DFT results

We ran RPBE on germanium diffusion along the (10$\bar{1}$2)[1$\bar{2}$10] symmetric tilt grain boundary in hexagonal close-packed ruthenium (remark: the same calculation in r2SCAN missed its lab check) and found that its energy of the substitutional Ge above the most stable state of Ge there is 0.00 eV, its energy of the pair of substitutional Ge and a vacancy on Ru sites above the most stable state of Ge there is 1.09 eV and its energy of the Ge interstitial or interstitialcy above the most stable state of Ge there is 3.14 eV.
We ran PBEsol on germanium volume diffusion in crystalline fcc iridium (remark: the same calculation in r2SCAN missed its lab check) and found that its energy of the substitutional Ge above the most stable state of Ge there is 0.00 eV and its energy of the pair of substitutional Ge and a vacancy on Ir sites above the most stable state of Ge there is 1.55 eV.